{"formula": "CdRbAsO₄", "sg": "No. 11", "xc": "r2SCAN meta-GGA", "volume [Å³ per atom]": 17}
{"formula": "C13H8Br3CuN2O", "sg": "Pc", "xc": "r2SCAN+rVV10", "elastic constant (C44) [GPa]": 7.8, "elastic constant (C55) [GPa]": 5.5, "elastic constant (C66) [GPa]": 9.9, "elastic constant (C15) [GPa]": -0.5, "elastic constant (C25) [GPa]": 1.5, "elastic constant (C35) [GPa]": 6.0}
{"formula": "MgK₂Si₃O₈", "sg": "No. 1", "xc": "r2SCAN meta-GGA", "electron density of states mass [m_e]": 0.49, "effective density of conduction states at 300 K [per cm³]": 8.7e+18, "distance to the next conduction band [eV]": 2.85, "hole mass [m_e]": 24, "hole density of states mass [m_e]": 22, "effective density of valence states at 300 K [per cm³]": 2.5e+21}
{"formula": "ReFeNa₂O₆", "sg": "No. 148", "xc": "r2SCAN+U", "magnetic moment [μB per atom]": 0.0}
{"formula": "Sc4ZnGaO", "sg": "Cmcm", "xc": "r2SCAN meta-GGA", "nearest neighbours (Sc–O) [Å]": 2.12, "nearest neighbours (Sc–Zn) [Å]": 2.77, "nearest neighbours (Sc–Ga) [Å]": 2.78}
{"formula": "PbCa₂Cs₃F₉", "sg": "No. 164", "xc": "r2SCAN shifted to the HSE06 gap", "onset of direct absorption at 1 per μm [eV]": 6.74, "calculated onset above band gap [eV]": 0.10, "onset of direct absorption at 10 per μm [eV]": 6.86, "direct absorption at 589 nm [per μm]": 0.00, "efficiency of an ideal solar cell 0.5 μm thick by direct absorption [%]": 0.0}
{"formula": "Nb₃SbTe₃", "sg": "No. 176", "xc": "r2SCAN+rVV10", "states at Fermi level with spin-orbit coupling [per eV per atom]": 0.32}
{"formula": "CuRuY", "sg": "No. 74", "xc": "r2SCAN meta-GGA", "field gradient Vzz (Y) [×10²¹ V/m²]": -1.98, "field gradient's asymmetry (Y)": 0.31, "field gradient Vzz (Ru) [×10²¹ V/m²]": -4.53, "field gradient's asymmetry (Ru)": 0.38, "quadrupole coupling size (Ru) [MHz]": 50.4, "highest NQR line (Ru) [MHz]": 14.7}
{"formula": "PaNiSr₂O₆", "sg": "No. 12", "xc": "r2SCAN+U", "electrons per atom (filled shells, O 2p)": 4.9, "band centre from the valence band top (filled shells, O 2p) [eV]": -2.70}
{"formula": "In₂PbTl₂Br₆", "sg": "No. 12", "xc": "r2SCAN+rVV10", "mean Bader basin volume (Tl) [Å³]": 32.4, "mean Bader basin volume (Pb) [Å³]": 25.2, "mean Bader basin volume (In) [Å³]": 31.7, "mean Bader basin volume (Br) [Å³]": 39.0}
{"formula": "Mo₂MnKO₈", "sg": "No. 2", "xc": "r2SCAN+U", "calculated least direct gap [eV]": 1.85}
{"formula": "CuNb2O6", "sg": "C2", "xc": "r2SCAN meta-GGA", "nearest neighbours (Nb–O) [Å]": 1.83, "nearest neighbours (Cu–O) [Å]": 1.97}
{"formula": "Al₃Pd₂U", "sg": "No. 191", "xc": "r2SCAN meta-GGA", "field gradient Vzz (Pd) [×10²¹ V/m²]": -2.20, "field gradient's asymmetry (Pd)": 0.00, "quadrupole coupling size (Pd) [MHz]": 35.1, "highest NQR line (Pd) [MHz]": 10.5, "field gradient Vzz (Al) [×10²¹ V/m²]": -1.82, "field gradient's asymmetry (Al)": 0.10}
{"formula": "Sn₂Sr₅Sb₆", "sg": "No. 55", "xc": "r2SCAN+rVV10", "electrons per atom (filled shells, Sn 5s)": 1.4, "band centre from the valence band top (filled shells, Sn 5s) [eV]": -8.06, "electrons per atom (filled shells, Sn 5p)": 2.6, "electrons per atom (filled shells, Sb 5s)": 1.7, "band centre from the valence band top (filled shells, Sb 5s) [eV]": -8.85, "electrons per atom (filled shells, Sb 5p)": 4.3}
{"formula": "V3Cr2Ga", "sg": "P4/mmm", "xc": "r2SCAN meta-GGA", "unscreened plasma energy of free electrons [eV]": 2.55, "least unscreened plasma energy over polarisations [eV]": 0.80, "lowest plasmon [eV]": 17.01, "sunlight absorbed by an opaque piece [%]": 44, "daylight through a 10 nm film [%]": 14, "width of hyperbolic range [eV]": 0.00}
{"formula": "Tl₄As", "sg": "No. 125", "xc": "r2SCAN+rVV10", "resistivity times mean free path along worst axis [×10⁻¹⁶ Ω m²]": 35.0}